Calculated properties

compound & method & remark & reaction energy relative to isolated adsorbed species, without coadsorbate interactions [eV] \\
\hline
surface reaction CCHCHCHC(ads) + O(ads) → CCHCCHC(ads) + OH(ads) on Ru(0001) & rev-vdW-DF2 & not checked against measurements & 1.30 \\